Computed values

Bi₄OTe₃IF₃ [Cm] was studied in r²SCAN+rVV10, where its volume equals 25.6 Å³ per atom. HfV₆Te₈ [P3̄m1] was studied in r²SCAN+rVV10, where its magnetic moment equals 0.00 μB per atom.